DFT results

DFT (r2SCAN) predicts that Ho2S3 (space group P21/m) has a h⁺ polaron eff. mass of 1.5 m_0.
r2SCAN + spin-orbit coupling predicts that Bi2Sb2Te3Se3 (space group R3m) (remark: The undoped crystal's own electrons and holes change the coefficient by 10 μV/K or more up to 10¹⁹ per cm³ at 300 K, up to 10²⁰ at 600 K and up to 10²⁰ at 900 K, and the second set's often at heavier doping and lower temperature too. Those values hang on the gap, and on giving electrons and holes the same relaxation time. r2SCAN usually makes a gap too narrow. HSE06 gives these bands a gap of 0.06 eV) has a thermopower S (undoped, T = 300 K) of 38 μV/K, a thermopower S (undoped, T = 600 K) of 53 μV/K and a thermopower S (undoped, T = 900 K) of 33 μV/K.
DFT (r2SCAN) gives Y3IrPt2Sn3 (space group P-62m) an electric field gradient (EFG) Vzz at iridium nuclei of 3.49 ×10²¹ V/m², an asymmetry parameter of the electric field gradient at Ir of 0.00, an absolute value of eQV_zz/h at the iridium nucleus of 68.8 MHz and a position of the highest-frequency peak in the iridium NQR spectrum of 34.4 MHz.
DFT (r2SCAN) gives the Mössbauer signal from 193Ir nuclei in GdIrGe (space group Pnma) an electric quadrupole splitting at the iridium nucleus of 2.27 mm/s, an electric field gradient (EFG) Vzz at iridium nuclei of 13.3 ×10²¹ V/m² and an asymmetry parameter of the electric field gradient at Ir of 0.80.